{"compound": "double perovskite NbHoSr2O6", "method": "r²SCAN", "electron density of states mass [m_e]": 1.0, "effective density of conduction states at 300 K [per cm³]": 2.5e+19, "distance to the next conduction band [eV]": 0.05, "hole mass [m_e]": 6.0, "hole density of states mass [m_e]": 14, "effective density of valence states at 300 K [per cm³]": 1.3e+21}
{"compound": "Na3PdGa3O8", "space_group": "R-3m", "method": "r²SCAN", "electron density of states mass [m_e]": 2.2, "effective density of conduction states at 300 K [per cm³]": 8.1e+19, "distance to the next conduction band [eV]": 0.74, "hole mass [m_e]": 2.7, "hole density of states mass [m_e]": 8.0, "effective density of valence states at 300 K [per cm³]": 5.7e+20}